compound & symmetry & case & functional & formation energy from the elements [eV per atom] \\
\hline
Mg$_{5}$Se$_{6}$Te$_{2}$Zn$_{3}$ & P1, triclinic & P1-type order, 54% pairs of dissimilar atoms & DFT-LDA & -0.90 \\